Relaxed structures from a DFT study of these cases:
- a Ga dangling bond (backed by two As and one O) with added NH2 near the interface of Al2O3 on cation-terminated In0.5Ga0.5As(001)
- a Ga dangling bond (backed by two As and one O) near the interface of Al2O3 on cation-terminated In0.5Ga0.5As(001)

They can include metastable forms and reference structures, such as a clean host or a free molecule. Learned potentials proposed many of the starting structures, and made any amorphous part.

A periodic cell (Al58As48Ga28H3In28NO98), relaxed in r2SCAN:
264
Lattice="11.849 0 0 0 11.7451 0 0.4268 0.5867 31.418" pbc="T T T"
In 0.456 0.116 0.041
In 6.533 5.624 0.019
Ga 9.106 3.139 0.101
O 7.903 10.611 0.12
Ga 2.657 3.318 0.233
In 11.452 6.599 0.262
In 6.154 0.064 0.46
Ga 2.91 9.174 0.85
Ga 8.992 9.281 0.838
As 4.397 4.737 1.517
As 7.668 1.815 1.664
As 10.276 4.714 1.66
As 7.552 7.471 1.737
As 1.691 1.664 1.813
As 1.565 7.465 1.829
As 10.566 10.781 1.882
As 4.438 10.626 1.998
In 0.071 3.217 3.12
In 5.945 3.273 3.083
Ga 9.045 0.368 3.227
Ga 3.132 6.084 3.19
Ga 8.905 6.08 3.24
In 6.019 8.963 3.28
In 0.103 9.117 3.313
Ga 3.026 0.35 3.386
As 1.721 4.63 4.629
As 7.662 10.537 4.622
As 4.487 1.793 4.715
As 10.338 1.837 4.72
As 7.55 4.632 4.695
As 4.364 7.589 4.737
As 10.322 7.572 4.673
As 1.712 10.546 4.791
In 6.066 0.243 6.131
In 0.13 6.125 6.107
Ga 8.986 9.074 6.133
In 11.919 0.306 6.171
Ga 3.069 3.212 6.158
Ga 8.953 3.231 6.188
In 6.009 6.135 6.18
Ga 3.054 9.078 6.23
As 1.707 1.749 7.633
As 7.622 1.725 7.643
As 4.416 4.662 7.646
As 10.369 4.686 7.614
As 1.677 7.591 7.645
As 7.62 7.627 7.624
As 10.334 10.54 7.62
As 4.453 10.552 7.636
Ga 3.072 0.268 9.09
Ga 8.99 0.26 9.105
In 6.022 3.197 9.113
In 11.945 3.202 9.107
Ga 3.055 6.125 9.093
Ga 9.02 6.165 9.069
In 6.023 9.079 9.121
In 11.914 9.063 9.101
As 7.673 4.685 10.525
As 1.681 10.539 10.536
As 4.431 1.722 10.582
As 10.368 1.714 10.581
As 1.687 4.688 10.575
As 4.432 7.563 10.559
As 10.351 7.59 10.61
As 7.628 10.544 10.582
Ga 3.054 3.209 12.007
Ga 9.021 3.232 12.018
In 6.111 6.152 12.017
Ga 3.016 9.023 11.961
In 11.956 0.232 12.066
In 6.072 0.297 12.064
In 11.964 6.128 12.102
Ga 8.967 9.067 12.057
As 4.531 4.625 13.425
As 4.394 10.486 13.358
As 1.664 1.793 13.498
As 7.679 1.81 13.511
As 10.332 10.509 13.526
As 10.353 4.662 13.577
As 1.678 7.649 13.561
As 7.639 7.602 13.575
Ga 3.196 6.137 14.804
Ga 3.05 11.953 14.771
In 5.991 9.154 14.921
Ga 9.023 0.313 14.96
In 6.027 3.178 15.04
In 11.841 3.121 15.099
Ga 9.055 6.162 15.097
In 11.74 8.936 15.098
As 2.059 4.414 16.178
As 1.577 10.631 16.226
As 4.63 1.319 16.29
As 7.502 10.749 16.338
As 4.471 7.569 16.4
As 7.704 4.546 16.561
As 10.417 1.553 16.666
As 10.422 7.387 16.758
Ga 2.881 9.069 17.525
Ga 8.813 9.083 17.497
Ga 3.236 2.691 17.603
In 6.441 6.467 17.753
In 0.545 0.36 18.149
Ga 8.917 2.864 18.124
In 1.693 5.802 18.202
O 1.529 7.854 18.193
In 6.16 0.344 18.325
O 7.401 8.163 18.401
O 1.719 2.092 18.572
O 4.371 3.341 18.943
O 7.873 1.543 18.992
O 3.006 10.038 19.033
H 10.583 4.394 19.053
O 8.751 10.177 19.137
N 9.748 4.001 19.485
O 3.409 6.014 19.522
O 4.38 0.726 19.597
H 9.114 4.793 19.587
Al 0.951 8.411 19.73
O 5.818 10.308 19.714
O 0.869 4.648 19.765
Al 4.671 4.817 19.796
O 6.098 5.867 19.78
Al 7.262 9.305 19.762
O 11.287 9.251 19.826
O 11.689 11.683 20.046
Al 1.271 2.934 20.055
Al 4.096 10.798 20.14
Al 10.157 10.68 20.156
Al 4.421 2.225 20.61
O 11.591 2.459 20.714
O 11.93 7.093 20.663
Al 7.999 1.471 20.812
O 6.269 2.192 20.948
O 2.311 8.335 20.89
Al 3.178 6.858 21.042
O 9.591 0.545 21.124
O 2.678 2.928 21.105
Al 0.533 5.541 21.248
O 7.235 8.224 21.206
O 4.802 4.056 21.388
Al 6.262 6.721 21.364
Al 10.916 8.422 21.457
O 9.545 9.676 21.537
O 8.498 3.073 21.6
Al 10.282 3.342 21.601
Al 11.436 0.895 21.682
O 3.25 10.62 21.8
O 7.35 11.905 21.946
Al 6.732 3.675 21.971
O 2.207 5.671 21.975
O 4.624 6.953 21.986
O 10.976 4.933 22.128
O 4.319 1.182 22.195
O 1.286 0.914 22.388
Al 3.125 4.086 22.448
O 6.967 5.446 22.37
Al 2.178 9.281 22.408
O 9.843 7.418 22.484
O 0.35 9.141 22.504
Al 5.99 1.067 22.649
Al 8.444 8.607 22.56
Al 8.994 11.473 22.817
Al 2.893 12.08 22.851
O 11.017 2.339 23.079
O 10.865 11.494 23.099
O 6.472 2.695 23.415
Al 10.295 6 23.426
O 1.624 3.782 23.577
O 2.877 8.1 23.585
Al 1.056 2.096 23.734
O 4.19 4.761 23.713
O 8.523 9.992 23.748
Al 3.812 6.565 23.84
Al 11.85 10.285 23.84
O 8.822 1.187 23.928
O 7.58 7.711 23.866
Al 7.297 6.005 24.058
O 1.841 10.366 24.052
O 8.971 5.211 24.238
O 2.819 1.31 24.361
O 11.754 6.364 24.39
O 6.181 12.192 24.401
Al 7.334 1.777 24.626
Al 1.188 5.122 24.718
Al 10.329 1.694 24.788
O 5.285 6.819 24.755
Al 8.163 8.947 25.149
Al 2.416 8.982 25.06
O 12.098 1.493 25.173
Al 5.077 4.632 25.249
O 2.633 5.961 25.24
O 11.037 9.563 25.22
O 6.83 4.795 25.255
O 6.353 9.544 25.433
O 9.469 7.591 25.578
O 10.261 3.367 25.72
Al 8.568 4.144 25.692
Al 11.399 7.78 25.682
Al 3.705 1.462 25.886
Al 5.402 8.157 25.922
Al 6.083 11.223 25.879
O 4.655 3.018 25.975
O 7.847 2.534 26.081
O 9.766 0.508 26.228
O 1.252 8.315 26.174
O 3.729 8.765 26.191
O 1.049 4.311 26.291
O 4.579 11.808 26.562
O 8.598 9.718 26.727
Al 10.292 10.523 26.683
Al 0.737 1.072 26.79
O 4.549 5.353 26.9
Al 2.634 5.108 27.012
O 11.159 6.562 27.025
O 12.107 11.192 27.024
O 2.393 1.495 27.114
Al 11.419 3.676 27.059
Al 9.392 6.65 27.061
O 6.603 7.462 27.086
O 6.957 12.065 27.212
Al 8.49 1.267 27.34
O 8.765 5.026 27.251
Al 2.606 8.108 27.571
Al 4.87 3.661 27.741
O 11.553 2.081 27.834
O 1.934 6.462 27.964
Al 5.623 6.322 28.122
Al 7.651 8.83 28.057
O 3.111 3.813 28.199
O 10.841 9.459 28.196
Al 12.123 6.21 28.43
O 4.186 7.569 28.368
Al 5.424 12.12 28.367
O 4.917 2.099 28.486
O 8.861 2.651 28.534
O 6.298 4.601 28.459
O 8.887 7.456 28.48
O 6.079 9.698 28.456
Al 12.222 10.441 28.589
Al 8.046 4.202 28.713
O 11.759 4.499 28.665
O 1.966 9.537 28.659
Al 3.079 1.954 28.751
O 9.252 12.033 28.786
Al 10.543 1.443 29.195
O 3.716 11.906 29.151
Al 5.194 8.555 29.427
Al 10.021 8.481 29.458
O 8.459 9.496 29.537
O 6.176 7.096 29.747
O 11.457 7.188 29.666
O 11.754 11.794 29.689
Al 3.023 10.472 29.752
Al 8.091 11.159 29.777
O 6.534 12.03 29.833
O 1.725 2.145 29.913
Al 0.641 3.548 30.007
O 8.337 4.737 30.428
O 10.899 2.688 30.557
O 4.169 9.368 30.572
H 4.128 3.282 30.674
O 1.488 4.668 31.056
O 10.485 8.813 31.179
O 2.13 10.774 31.237

A periodic cell (Al58As48Ga28H3In28NO98), relaxed in r2SCAN:
264
Lattice="11.849 0 0 0 11.7451 0 0.4268 0.5867 31.418" pbc="T T T"
In 6.54 5.623 0.029
In 0.471 0.11 0.066
Ga 9.109 3.129 0.108
O 7.886 10.591 0.133
Ga 2.673 3.308 0.249
In 11.441 6.601 0.282
In 6.144 0.062 0.456
Ga 2.921 9.173 0.867
Ga 8.985 9.274 0.855
As 4.39 4.744 1.522
As 7.656 1.812 1.664
As 10.265 4.712 1.67
As 1.687 1.669 1.833
As 1.557 7.472 1.837
As 7.542 7.47 1.752
As 10.556 10.782 1.891
As 4.434 10.637 2.013
In 0.058 3.221 3.131
In 5.93 3.271 3.084
Ga 9.028 0.369 3.232
Ga 3.113 6.087 3.197
Ga 8.891 6.079 3.251
In 6.008 8.967 3.291
In 0.089 9.118 3.325
Ga 3.014 0.353 3.402
As 1.695 4.642 4.642
As 7.642 10.548 4.632
As 4.466 1.806 4.726
As 10.314 1.846 4.722
As 7.524 4.636 4.698
As 4.34 7.599 4.738
As 10.301 7.579 4.683
As 1.691 10.554 4.799
In 6.04 0.253 6.141
In 0.098 6.133 6.125
Ga 8.962 9.083 6.14
In 11.893 0.317 6.171
Ga 3.043 3.225 6.167
Ga 8.925 3.237 6.189
In 5.979 6.143 6.178
Ga 3.03 9.087 6.235
As 7.592 1.741 7.649
As 1.671 1.766 7.635
As 10.319 4.699 7.623
As 7.582 7.64 7.623
As 4.419 10.567 7.643
As 10.306 10.557 7.621
As 4.383 4.684 7.652
As 1.649 7.608 7.65
Ga 3.032 0.286 9.092
Ga 8.958 0.274 9.104
In 5.992 3.219 9.113
In 11.903 3.221 9.105
Ga 3.019 6.145 9.102
Ga 8.96 6.175 9.08
In 5.986 9.088 9.122
In 11.888 9.087 9.101
As 1.639 10.569 10.548
As 10.32 1.739 10.581
As 4.388 1.752 10.569
As 1.633 4.715 10.569
As 7.597 4.72 10.56
As 4.389 7.589 10.572
As 10.312 7.607 10.587
As 7.59 10.558 10.573
In 6.028 0.32 12.037
Ga 3.001 3.235 11.99
Ga 8.97 3.257 12.016
Ga 2.977 9.055 11.973
Ga 8.929 9.068 12.03
In 11.912 0.274 12.072
In 6.009 6.163 12.081
In 11.908 6.159 12.097
As 4.367 10.525 13.359
As 1.638 1.826 13.485
As 7.607 1.839 13.494
As 4.361 4.673 13.478
As 10.274 10.523 13.494
As 10.333 4.66 13.564
As 7.609 7.625 13.573
As 1.637 7.664 13.558
Ga 3.047 0.277 14.764
Ga 8.97 0.332 14.906
In 5.947 9.172 14.912
In 5.906 3.2 14.983
Ga 2.998 6.116 14.951
Ga 8.971 6.107 15.049
In 11.772 9.033 15.046
In 11.938 3.24 15.11
As 1.589 10.693 16.223
As 4.471 1.489 16.343
As 7.427 10.812 16.318
As 4.458 7.568 16.365
As 10.385 1.604 16.5
As 7.555 4.598 16.475
As 1.715 4.741 16.537
As 10.324 7.499 16.64
Ga 2.808 8.97 17.411
Ga 8.724 9.155 17.491
Ga 3.059 2.946 17.636
In 6.36 6.487 17.804
Ga 8.884 2.964 17.879
In 0.445 0.489 18.034
O 1.449 7.896 18.155
In 6.105 0.466 18.297
In 12.04 6.092 18.317
O 7.366 8.185 18.395
O 1.637 2.129 18.612
N 9.971 4.31 18.749
O 7.924 1.627 18.903
O 4.356 3.319 18.952
O 2.791 9.949 19.085
O 8.752 10.186 19.132
H 9.364 4.896 19.321
H 10.582 3.833 19.408
O 3.507 6.043 19.504
O 4.328 0.688 19.588
Al 1.329 8.889 19.585
O 5.726 10.251 19.679
O 0.856 4.639 19.817
Al 4.663 4.818 19.789
O 6.172 5.795 19.803
Al 7.223 9.317 19.769
O 11.497 9.323 19.847
O 11.692 11.759 19.959
Al 1.222 2.959 20.109
Al 10.214 10.646 20.128
Al 4.03 10.76 20.111
O 11.761 6.941 20.482
Al 4.409 2.224 20.58
Al 8.075 1.499 20.727
O 11.5 2.524 20.816
O 6.318 2.186 20.883
Al 3.177 6.806 20.983
O 2.266 8.269 20.956
O 9.624 0.51 21.108
O 2.666 2.91 21.123
O 7.233 8.217 21.198
Al 0.535 5.535 21.277
O 4.821 4.013 21.382
Al 6.257 6.709 21.364
Al 11.01 8.344 21.351
O 9.608 9.568 21.434
O 8.623 3.119 21.486
Al 11.464 0.847 21.628
O 3.199 10.6 21.776
Al 6.736 3.686 21.904
O 7.403 11.918 21.893
Al 10.343 3.294 21.979
O 2.206 5.669 22.008
O 4.615 6.94 21.994
O 4.358 1.161 22.166
O 11.02 4.916 22.248
O 1.289 0.927 22.378
O 6.981 5.432 22.365
Al 3.128 4.074 22.452
O 9.907 7.394 22.48
Al 8.512 8.563 22.508
O 0.359 9.033 22.532
Al 2.178 9.229 22.459
Al 6.041 1.064 22.595
Al 9.023 11.48 22.794
Al 2.91 12.088 22.807
O 10.904 11.437 23.025
O 11.062 2.311 23.256
O 6.57 2.679 23.344
Al 10.321 6.036 23.497
O 1.647 3.744 23.609
O 2.918 8.098 23.635
O 4.212 4.748 23.7
O 8.576 9.966 23.685
Al 1.095 2.05 23.797
Al 3.842 6.556 23.796
O 7.626 7.682 23.84
Al 11.839 10.218 23.82
O 8.882 1.162 23.939
Al 7.327 5.976 24.047
O 1.823 10.329 24.061
O 8.999 5.162 24.24
O 2.84 1.284 24.346
O 11.797 6.362 24.443
O 6.223 12.186 24.364
Al 7.375 1.765 24.594
Al 1.221 5.1 24.735
O 5.302 6.792 24.755
Al 10.354 1.66 24.9
Al 8.2 8.932 25.106
Al 2.437 8.98 25.096
O 12.133 1.43 25.234
O 11.051 9.548 25.241
Al 5.077 4.674 25.254
O 6.843 4.781 25.255
O 2.67 5.928 25.256
O 6.38 9.532 25.4
O 9.503 7.551 25.554
Al 8.575 4.126 25.714
Al 11.438 7.765 25.711
O 10.274 3.34 25.782
Al 6.108 11.217 25.847
Al 3.728 1.466 25.877
Al 5.422 8.148 25.905
O 4.659 3.033 25.965
O 7.863 2.505 26.065
O 1.279 8.309 26.214
O 3.757 8.756 26.224
O 1.066 4.294 26.314
O 9.779 12.228 26.271
O 4.603 11.803 26.528
O 8.619 9.686 26.703
Al 10.313 10.494 26.704
Al 0.773 1.035 26.847
O 4.565 5.357 26.923
Al 2.652 5.098 27.027
O 2.427 1.486 27.119
Al 11.45 3.653 27.094
Al 9.407 6.639 27.061
O 11.172 6.561 27.057
O 6.598 7.462 27.093
O 12.125 11.162 27.071
O 6.974 12.037 27.204
O 8.764 5.024 27.26
Al 8.487 1.259 27.365
Al 2.627 8.091 27.602
Al 4.89 3.655 27.739
O 11.578 2.056 27.872
O 1.946 6.445 27.987
Al 7.651 8.823 28.041
Al 5.627 6.324 28.142
O 3.135 3.801 28.214
O 10.843 9.438 28.218
O 4.19 7.556 28.416
O 6.077 9.702 28.448
Al 5.44 12.092 28.352
O 4.943 2.08 28.467
O 8.837 2.648 28.539
O 6.303 4.601 28.48
Al 12.136 6.196 28.457
O 8.886 7.449 28.472
Al 12.23 10.405 28.631
Al 8.047 4.204 28.727
O 11.773 4.484 28.689
O 1.978 9.514 28.697
Al 3.109 1.946 28.757
O 9.255 12.031 28.816
O 3.734 11.89 29.14
Al 10.57 1.406 29.228
Al 5.212 8.559 29.442
Al 10.01 8.462 29.468
O 8.454 9.487 29.528
O 11.453 7.173 29.687
O 11.761 11.764 29.726
O 6.205 7.106 29.757
Al 3.043 10.467 29.767
Al 8.09 11.146 29.79
O 6.537 12.02 29.831
O 1.742 2.121 29.916
Al 0.657 3.525 30.024
O 8.347 4.738 30.44
O 10.908 2.669 30.574
O 4.196 9.376 30.595
H 4.142 3.243 30.701
O 1.502 4.645 31.07
O 10.469 8.804 31.189
O 2.15 10.778 31.25

A periodic cell (Al58As48Ga28H3In28NO98), relaxed in r2SCAN:
264
Lattice="11.849 0 0 0 11.7451 0 0.4268 0.5867 31.418" pbc="T T T"
In 0.464 0.115 0.04
In 6.541 5.626 0.015
Ga 9.114 3.137 0.098
O 7.904 10.605 0.115
Ga 2.665 3.317 0.234
In 11.449 6.611 0.26
In 6.159 0.066 0.451
Ga 8.997 9.284 0.838
Ga 2.925 9.179 0.853
As 4.4 4.746 1.519
As 7.669 1.819 1.662
As 10.279 4.721 1.658
As 7.556 7.477 1.74
As 1.693 1.669 1.818
As 1.567 7.475 1.829
As 10.568 10.788 1.884
As 4.445 10.639 2.001
In 0.077 3.232 3.12
In 5.949 3.283 3.082
Ga 9.047 0.378 3.228
Ga 3.132 6.097 3.192
Ga 8.91 6.089 3.241
In 6.027 8.976 3.282
In 0.109 9.128 3.317
Ga 3.031 0.363 3.39
As 1.717 4.65 4.638
As 7.663 10.555 4.63
As 4.487 1.812 4.721
As 10.338 1.856 4.72
As 7.55 4.646 4.698
As 4.364 7.609 4.738
As 10.324 7.588 4.679
As 1.715 10.563 4.796
In 6.066 0.265 6.139
In 0.127 6.146 6.123
Ga 8.989 9.093 6.138
In 11.921 0.33 6.17
Ga 3.07 3.236 6.163
Ga 8.954 3.249 6.192
In 6.009 6.157 6.178
Ga 3.06 9.102 6.235
As 1.704 1.776 7.638
As 10.357 4.71 7.63
As 7.616 7.651 7.628
As 10.337 10.566 7.622
As 7.622 1.749 7.653
As 4.415 4.693 7.651
As 1.682 7.62 7.653
As 4.452 10.579 7.651
Ga 3.069 0.304 9.099
Ga 8.993 0.284 9.109
In 6.025 3.232 9.116
In 11.945 3.234 9.115
Ga 3.059 6.16 9.104
Ga 9.002 6.19 9.085
In 6.027 9.105 9.13
In 11.924 9.102 9.104
As 10.363 1.745 10.587
As 4.425 1.77 10.585
As 1.681 4.732 10.58
As 7.644 4.726 10.561
As 4.436 7.598 10.581
As 10.353 7.625 10.6
As 1.676 10.584 10.554
As 7.635 10.569 10.593
In 6.071 0.339 12.049
Ga 3.051 3.264 12.013
Ga 9.014 3.262 12.021
Ga 3.022 9.071 11.972
In 11.952 0.283 12.088
In 6.072 6.178 12.083
In 11.953 6.174 12.104
Ga 8.982 9.087 12.061
As 4.409 10.537 13.363
As 1.667 1.857 13.497
As 7.66 1.851 13.511
As 4.447 4.687 13.502
As 10.328 10.542 13.541
As 10.374 4.672 13.572
As 7.676 7.618 13.597
As 1.682 7.684 13.559
Ga 3.088 0.308 14.749
Ga 3.081 6.164 14.928
In 6.015 9.186 14.899
Ga 9.013 0.36 14.951
In 6.009 3.232 15.031
In 11.949 3.251 15.133
Ga 9.048 6.106 15.097
In 11.823 9.025 15.086
As 1.617 10.751 16.213
As 4.544 1.482 16.319
As 7.488 10.795 16.333
As 4.512 7.618 16.375
As 1.827 4.728 16.482
As 10.396 1.655 16.592
As 7.672 4.582 16.578
As 10.418 7.461 16.708
Ga 2.926 9.118 17.405
Ga 8.784 9.13 17.515
Ga 3.125 2.91 17.614
In 6.396 6.485 17.799
In 0.447 0.484 18.075
Ga 8.883 2.878 18.111
O 1.562 8.05 18.135
In 6.098 0.408 18.299
In 0.611 6.215 18.306
O 7.399 8.181 18.395
O 1.689 2.114 18.564
O 4.371 3.33 18.947
O 7.859 1.538 18.969
H 10.647 4.243 19.1
O 2.826 10.058 19.095
O 8.763 10.184 19.136
N 9.734 3.976 19.462
H 9.197 4.84 19.529
O 3.406 6.024 19.497
O 4.345 0.702 19.587
Al 1.374 9.018 19.582
O 0.814 4.608 19.747
O 5.745 10.256 19.682
Al 4.616 4.836 19.788
O 6.103 5.836 19.791
Al 7.242 9.309 19.772
O 11.509 9.309 19.812
O 11.69 11.726 19.992
Al 1.244 2.935 20.055
Al 10.216 10.639 20.144
Al 4.064 10.797 20.161
O 11.829 6.932 20.446
Al 4.399 2.226 20.59
O 11.567 2.445 20.736
Al 7.996 1.449 20.794
O 6.258 2.163 20.929
O 2.285 8.311 20.927
Al 3.138 6.816 20.986
O 9.585 0.493 21.12
O 2.657 2.912 21.101
Al 0.515 5.493 21.235
O 7.229 8.206 21.194
Al 11.035 8.315 21.316
O 4.79 4.029 21.379
Al 6.234 6.71 21.368
O 9.628 9.526 21.415
O 8.491 3.037 21.604
Al 11.435 0.872 21.675
Al 10.274 3.307 21.66
O 3.219 10.59 21.801
Al 6.705 3.66 21.95
O 7.345 11.885 21.935
O 2.173 5.655 21.978
O 4.584 6.932 21.982
O 4.309 1.145 22.173
O 10.993 4.877 22.173
O 1.28 0.894 22.386
Al 3.113 4.076 22.437
O 6.95 5.426 22.363
O 9.921 7.357 22.44
Al 8.532 8.54 22.495
O 0.361 9.038 22.506
Al 2.178 9.229 22.456
Al 5.982 1.051 22.633
Al 8.991 11.485 22.817
Al 2.884 12.06 22.847
O 10.87 11.434 23.049
O 11.007 2.296 23.102
O 6.463 2.675 23.397
Al 10.314 5.974 23.437
O 1.631 3.75 23.586
O 2.898 8.084 23.624
Al 1.055 2.069 23.74
O 4.191 4.743 23.701
O 8.576 9.95 23.669
Al 3.833 6.551 23.805
O 7.628 7.681 23.822
Al 11.825 10.209 23.803
O 8.824 1.166 23.94
Al 7.306 5.984 24.042
O 1.817 10.326 24.051
O 8.976 5.183 24.233
O 2.821 1.277 24.361
O 11.769 6.338 24.411
O 6.183 12.175 24.39
Al 7.325 1.768 24.617
Al 1.205 5.099 24.718
O 5.306 6.804 24.733
Al 10.327 1.685 24.816
Al 8.19 8.928 25.095
Al 2.418 8.969 25.086
O 12.098 1.476 25.182
Al 5.073 4.628 25.241
O 6.83 4.778 25.246
O 2.652 5.933 25.245
O 11.04 9.535 25.22
O 6.37 9.526 25.394
O 9.48 7.564 25.563
O 10.261 3.352 25.734
Al 8.565 4.132 25.692
Al 11.411 7.751 25.684
Al 3.713 1.447 25.881
Al 5.412 8.144 25.898
Al 6.093 11.202 25.867
O 4.655 3.008 25.968
O 7.847 2.517 26.073
O 9.773 0.493 26.234
O 1.258 8.296 26.197
O 3.743 8.749 26.208
O 1.055 4.294 26.297
O 4.589 11.79 26.552
O 8.604 9.701 26.689
Al 10.301 10.503 26.673
Al 0.745 1.054 26.794
O 4.558 5.345 26.901
Al 2.64 5.095 27.01
O 11.158 6.546 27.034
O 12.115 11.175 27.026
O 2.402 1.48 27.111
Al 11.427 3.663 27.063
Al 9.393 6.636 27.053
O 6.593 7.456 27.082
O 8.758 5.018 27.249
O 6.965 12.045 27.204
Al 8.49 1.257 27.34
Al 2.613 8.087 27.587
Al 4.878 3.65 27.736
O 11.562 2.067 27.839
O 1.937 6.442 27.974
Al 7.649 8.826 28.028
Al 5.621 6.315 28.125
O 3.12 3.8 28.199
O 10.837 9.451 28.194
Al 12.125 6.196 28.435
O 4.182 7.55 28.396
O 6.071 9.697 28.434
Al 5.428 12.098 28.355
O 4.926 2.082 28.475
O 8.856 2.644 28.532
O 6.298 4.594 28.468
O 8.883 7.452 28.464
Al 12.223 10.425 28.591
Al 3.089 1.942 28.745
Al 8.045 4.196 28.713
O 11.76 4.486 28.67
O 1.968 9.521 28.672
O 9.254 12.028 28.79
O 3.72 11.894 29.144
Al 10.551 1.429 29.198
Al 10.012 8.473 29.448
Al 5.203 8.554 29.424
O 8.45 9.49 29.517
O 6.192 7.099 29.745
O 11.452 7.18 29.667
O 11.759 11.781 29.694
Al 3.027 10.464 29.754
Al 8.092 11.152 29.772
O 6.534 12.018 29.828
O 1.735 2.134 29.913
Al 0.649 3.537 30.007
O 8.344 4.734 30.428
O 10.905 2.676 30.56
O 4.184 9.371 30.577
H 4.145 3.279 30.683
O 1.494 4.657 31.057
O 10.479 8.816 31.17
O 2.142 10.776 31.242
